* Cd1 O2 Zn1 [Pmn2$_1$], (100)-oriented surface, film 5.1 angstroms in thickness: HSE06@PBE electron affinity 4.57 eV